CuAlGe (F-43m) / PET-MAD-S 1.6 (machine-learned potential) / atomic volume: 15.7 Å3/atom
scheelite-type YVO$_{4}$, neutral $\mathrm{v_{Y}}$, 24-atom host supercell / LAK / calculated largest energy gap near the Fermi level: 2.430 eV / calculated HOMO-LUMO energy gap ΔE$_{HL}$: 0.000 eV [measured: undoped YVO4 (I41/amd): band gap = 3.5 eV]
ordered MnClBr$_{0.5}$I$_{0.5}$ (Cm), neutral $\mathrm{V_{Cl}}$ (site 2 of 2), 24-atom supercell, elemental reference states / r2SCAN+rVV10 / E$_{f}$: 4.23 eV
alpha-Co (P6$_{3}$/mmc), $\mathrm{Ge_{Co}}$, Ge doping level: 6.25% / r2SCAN-L / density of states within about 0.4 eV of the Fermi energy: 0.900 states/eV per atom / spin polarisation in the vicinity of the Fermi level: -58.96 % / M$_{tot}$ per cell: 23.12 μB / largest atomic spin magnetic moment: 1.653 μB
KLiZnO$_{2}$ (C2/m), $\mathrm{Al_{Zn}}$, substituted fraction x = 1/6 / MGGAC / calculated largest energy gap near the Fermi level: 3.111 eV / calculated HOMO-LUMO energy gap ΔE$_{HL}$: 0.000 eV
SnGeSi4 (P3m1), neutral Si-on-Sn antisite (next to 3 Ge and 1 Si), 36-atom cell, from the pure elements / PET-OMat-S (machine-learned potential) / E$_{f}$: -0.55 eV
K$_{2}$NbRuO$_{6}$ (Fm$\bar{3}$m) / PBEsol / density of states within about 0.4 eV of the Fermi energy: 0.451 states/eV per atom
MgMnTe$_{2}$ (P$\bar{4}$m2) / r²SCAN (remark: not the ground state) / atomic volume: 32.9 Å3/atom